Computed values

1. pseudomorphic Os on Cu(111), 1 monolayer: r2SCAN+rVV10 Φ 5.85 eV, min. distance, first deposited layer to substrate copper atoms 2.63 Å, average Bader charge of the first-layer atoms -0.12 e, abs(ms) per atom in the topmost layer, Hirshfeld partitioning 0.00 μB, top-layer εd relative to EF -1.97 eV
2. Fe lattice-matched in-plane to an Au(110) substrate, 1 ML: r2SCAN+rVV10 (remark: includes a change of the substrate itself; a form with a torn or sheared substrate is lower) Φ 3.97 eV, min. distance, first deposited layer to substrate gold atoms 2.56 Å, average Bader charge of the first-layer atoms 0.68 e, abs(ms) per atom in the topmost layer, Hirshfeld partitioning 3.37 μB, top-layer εd relative to EF -1.60 eV
3. an adlayer of CO on Al-terminated Al3Ti(110), 1.4 nm² cell: rev-vdW-DF2 (remark: the surface itself rearranges) Φ at 6.4 adsorbates per nm² 4.67 eV, average Bader charge per adsorbate at a coverage of 6.4 nm⁻² -1.29 e, Φ at 8.6 adsorbates per nm² 5.00 eV, average Bader charge per adsorbate at a coverage of 8.6 nm⁻² -1.43 e
4. tantalum nitride (P-6m2), freestanding 0.92-nm-diameter nanowire oriented along the [2-1-10] direction, 18-atom Ta9N9 repeat unit: RPBE on rescaled r2SCAN geometries (remark: this method missed its lab check on elements' work functions) work function Φ 4.33 eV
5. copper film strained to the in-plane lattice constant of fcc Co(111), 1 ML: r2SCAN+rVV10 Φ 5.04 eV, min. distance, first deposited layer to substrate cobalt atoms 2.52 Å, average Bader charge of the first-layer atoms -0.05 e, abs(ms) per atom in the topmost layer, Hirshfeld partitioning 0.02 μB, top-layer εd relative to EF -2.69 eV
6. Rh lattice-matched in-plane to an Mo(100) substrate, 1 ML: r2SCAN+rVV10 (remark: the slab's magnetism may be an artefact) Φ 4.91 eV, min. distance, first deposited layer to substrate molybdenum atoms 2.56 Å, average Bader charge of the first-layer atoms -0.65 e, abs(ms) per atom in the topmost layer, Hirshfeld partitioning 0.08 μB, top-layer εd relative to EF -2.19 eV
7. Rh (Fm-3m), free-standing 1.1 nm thick (111) film, 5 atomic layers, with 8 N atoms/nm² adsorbed in an ordered layer on the top face: RPBE on rescaled r2SCAN geometries (remark: this method missed its lab check on elements' work functions) WF (avg. of top and bottom faces) 5.42 eV
8. CHC adlayer on Si-terminated TiSi2 (C54) (111), lateral cell area: 1.36 nm²: rev-vdW-DF2 (remark: the surface itself rearranges) Φ at 8.8 adsorbates per nm² 4.04 eV, average Bader charge per adsorbate at a coverage of 8.8 nm⁻² -2.06 e, Φ at 11.7 adsorbates per nm² 3.65 eV, average Bader charge per adsorbate at a coverage of 11.7 nm⁻² -1.63 e
9. an adlayer of WCp on Si-terminated tetragonal WSi2(112), 1.66 nm² cell: rev-vdW-DF2 Φ at 2.4 adsorbates per nm² 3.54 eV, average Bader charge per adsorbate at a coverage of 2.4 nm⁻² 0.13 e, Φ at 3.0 adsorbates per nm² 3.54 eV, average Bader charge per adsorbate at a coverage of 3.0 nm⁻² 0.10 e, Φ at 3.6 adsorbates per nm² 3.50 eV, average Bader charge per adsorbate at a coverage of 3.6 nm⁻² 0.09 e
10. pseudomorphic Cu on graphene, 2 ML film: r2SCAN+rVV10 Φ 4.97 eV, min. distance, first deposited layer to substrate carbon atoms 3.35 Å, average Bader charge of the first-layer atoms 0.00 e, abs(ms) per atom in the topmost layer, Hirshfeld partitioning 0.00 μB, top-layer εd relative to EF -2.68 eV
11. Ta (Im-3m), free-standing 1.17 nm thick (110) film, 5 atomic layers, with 6.5 O atoms/nm² adsorbed in an ordered layer on the top face: PBEsol on rescaled r2SCAN geometries (remark: this method missed its lab check on elements' work functions) WF (avg. of top and bottom faces) 4.80 eV
12. clean (0001) surface of ruthenium, full inhibitor layer of hexanethiol (bound by HexSH → C6H13S* + ½ H2), 5.7 molecules per nm² in a 1.57 nm² surface cell: r2SCAN+rVV10 Φ 2.72 eV
13. nickel monoaluminide (Pm-3m), freestanding 0.91-nm-diameter nanowire oriented along the [100] direction, 16-atom Al8Ni8 repeat unit: RPBE on rescaled r2SCAN geometries (remark: this method missed its lab check on elements' work functions) work function Φ 4.35 eV
14. NH2 overlayer on CoSi(100) with both Co and Si exposed, lateral cell area: 1.17 nm²: rev-vdW-DF2 Φ at 6.8 adsorbates per nm² 2.88 eV, average Bader charge per adsorbate at a coverage of 6.8 nm⁻² -0.66 e
15. Ru adatom on a free-standing 1H-TaS2 monolayer with a V_S2 column vacancy (top and bottom S of the same column missing), as-landed position, N_sheet = 46 with PBC: rev-vdW-DF2 work function Φ from the vacuum level on the atom's side 5.80 eV
16. pseudomorphic Pd on Au(110), 3 monolayers: r2SCAN+rVV10 Φ 4.82 eV, min. distance, first deposited layer to substrate gold atoms 2.77 Å, average Bader charge of the first-layer atoms 0.06 e, abs(ms) per atom in the topmost layer, Hirshfeld partitioning 0.41 μB, top-layer εd relative to EF -1.67 eV